r²SCAN run on ZrO2:(Ga,Ta) in the polar Pca2₁ phase, on 6.25% and 6.25% of cation sites respectively, stress-free, one Zr28Ga2Ta2O64 SQS, homogeneous ferroelectric reversal, oxygen shifting across the cation planes via the Pbcm phase (remark: not checked against measurements) finished: energy barrier to polarisation reversal, ΔE_b = 138.1 meV per formula unit, energy of the polarization-reversed state with respect to the starting state, for a fixed dopant arrangement = 2.9 meV per formula unit, c-axis spontaneous polarization, half the polarization change on switching = 75.4 μC/cm²
RPBE//rev-vdW-DF2 run on the reaction TiHCpCl2* + H* → TiCpCl2* + H2* on Al-terminated Al3Ti(110) (remark: this method puts whole depositions too far uphill) finished: energy of reaction with all species adsorbed separately = 0.07 eV
r²SCAN run on sapphire (alumina), iridium in an interstitial position, μ_tot(q = +1) = 0 μB, μ_tot(q = 0) = 1 μB (remark: one charge is never the lowest (negative U); from an extrapolated curve; such barriers missed their lab check, and real ones can be far lower) finished: classical e⁻ capture barrier (CCD curve crossing, q_initial = +1) = 0.04 eV
HSE06 run on β-gallium oxide [C2/m], oxygen vacancy, oxygen site having 3 gallium neighbours, mean distance 1.91 Å, excess of spin-up over spin-down worth 0 μB at charge +2 and 1 μB at charge +1, charge +2 relaxed to a metastable form (remark: one charge is never the lowest (negative U); one vibration describes it poorly; the host also self-traps holes; from an extrapolated curve; such barriers missed their lab check, and real ones can be far lower) finished: E_b (Marcus), hole capture, q = +1 = 0.14 eV
r²SCAN+rVV10 run on bare Si(001)-2×1, band of the symmetric B-H stretch of BH2 bonded to two Ge (one mode per cell) at the reacting site after the step BH3(g) → BH2* + H* (at the two atoms of one dimer (bare Ge and bare Ge)), lateral cell size 2.4 nm² (remark: not checked against measurements; this method's intensities are noisy on Si and Ge, and weak ones by twofold or more; the product may have lower forms) finished: IR intensity per cell with the field normal to the surface = 19 km/mol
ωB97M-V//r²SCAN+rVV10 run on fluorine-terminated m-HfO2(-111) with a F surface density of 18.3 nm⁻², reaction Hf(py)* + pyridine(g) → Hf(py)2* (py = pyridine) at a top Hf atom (originally bonded to already come out onto the surface, 6.3 Å from its site, and has 6 F), on a reconstructed surface, cell area 1.31 nm² (remark: not checked against measurements; crowded by its periodic images; the surface has many rebuilt forms, and lower ones may exist; the surface is metastable, as it has a lower form) finished: ligand-uptake reaction energy = -1.81 eV
PBEsol ΔSCF on r²SCAN+rVV10 geometries run on bare C54-TiSi2(001), surface Ti atom (bonded to 8 Si, and to C of the adsorbate; 0.1 Å above the adsorbate-free surface's top heavy atom) beside intact adsorbed HfCp(NMe2)3, coverage 0.64 per nm² (remark: its lab check passed, but had no case like this; the thin slab distorts; the surface is metastable, as it has a lower form; partly dissociated, with a bond stretched by over 18%; its calibration, in a metal, may not carry over) finished: Ti 2p3/2 core-level binding energy relative to E_F (calibrated against one experimental peak) = 453.93 eV
r²SCAN+rVV10 run on bare, unpassivated (110) RuAl, surface Ru atom (bonded to H, 6 Al and 4 Ru, and to C of the adsorbate; 0.1 Å above the adsorbate-free surface's top heavy atom; one of 2 alike) beside intact adsorbed NiCp2, surface coverage 1.00 nm⁻² (remark: partly dissociated, with a bond stretched by over 18%) finished: r(Ru-H) = 1.85 Å, smallest bonded Ru–Al distance = 2.55 Å, largest bond length d(Ru–Al) = 2.63 Å, lower end of the Ru–Ru bond-length range = 2.92 Å, longest Ru–Ru bond = 3.07 Å, substrate–adsorbate bond distance d(Ru–C) = 2.26 Å
r²SCAN+rVV10 run on individual Re atom on a free-standing 1H-MoS2 monolayer in which O occupies one S site of the upper S plane, at the saddle point for penetration through the sheet finished: z coordinate relative to the sheet's mid-plane = -0.29 Å, Bader partial charge of rhenium = 0.79 e, Hirshfeld moment on Re = 0.46 μB, net spin magnetization = 1 μB, shortest Re–O distance d_min = 1.97 Å, shortest Re–S distance d_min = 2.28 Å
HISS run on H interstitial in amorphous In-Ga-Zn-O (In:Ga:Zn = 2:1:1), E_F at CBM, ½H2 as reference state, 171-atom structure no. 5 (remark: a learned potential made the glass; not checked against measurements; includes a lasting rearrangement of the glass) finished: minimum formation energy across sites in the -1 charge state (O–H configuration with two electrons trapped nearby) = -0.17 eV
RPBE//rev-vdW-DF2 run on decomposition of *CCHCH2CCCHCHC to *CCH2CHC and *CCHCHC on CN-modified Ru(0001) (CN coverage 2.0 nm⁻²), simulation cell of 1.02 nm² in the surface plane (remark: not checked against measurements; close to its periodic image, so may depend on the cell's size) finished: energy of reaction with all species adsorbed separately = -0.52 eV
CCSD(T)//ωB97X-D3(BJ) run on gas-phase dissociative electron attachment e⁻ + MoOCl(OEt) → MoOCl⁻ + OEt (remark: not checked against measurements; some of this molecule's thresholds have a large triples correction; a ground state's spin is unsure; a structure keeps a stray imaginary mode) finished: thermodynamic threshold (T = 0 K) = 2.67 eV
scalar-relativistic r²SCAN run on isolated system of one neutral yttrium atom and one neutral xenon atom, vs. E_cm, classical scattering on the repulsive part of V(r), lowest state found (remark: not checked against measurements) finished: transport cross-section σ_tr at E = 100 eV = 6.08 Å², transport cross-section σ_tr at E = 300 eV = 3.64 Å², transport cross-section σ_tr at E = 1000 eV = 1.92 Å², transport cross-section σ_tr at E = 3000 eV = 1.02 Å²
CCSD(T)//ωB97X-D3(BJ) run on gas-phase electron-impact dissociative ionization SiCl(OSiH3) + e⁻ → SiH3O⁺ (rearranged) + SiCl + 2e⁻ (remark: not checked against measurements) finished: thermodynamic threshold (T = 0 K) = 11.68 eV
r²SCAN with HSE06 band edges run on 4H-silicon carbide, iron in an interstitial position (remark: a lower state may be missing; less sure for a partly filled d or f shell; the host's gap may be too narrow) finished: E(−1/−2) - E_VBM = 2.75 eV, E_CBM - E(−1/−2) = 0.39 eV
transition-state theory on r²SCAN+rVV10 run on model SiOCH: methylated a-SiO2, 2.8 Si-CH3 nm⁻², 1.4 OH nm⁻², tetrakis(dimethylamido)hafnium adsorbed on a full inhibitor layer of acetic acid (bound by AcOH + OH* → C2H3O2* + H2O; 0.7 per nm²), lateral cell area: 1.45 nm² (remark: not checked against measurements; one patch of a glass that a learned potential made; the slab may have a lower form; with estimated vibrations) finished: molecular desorption activation energy from the local Arrhenius slope at 250 °C = 0.68 eV, log10 of the attempt frequency for molecular desorption in s⁻¹ at 250 °C = 19.1, base-10 logarithm of the rate constant for desorption of the intact molecule in s⁻¹ at 150 °C = 10.9, base-10 logarithm of the rate constant for desorption of the intact molecule in s⁻¹ at 250 °C = 12.5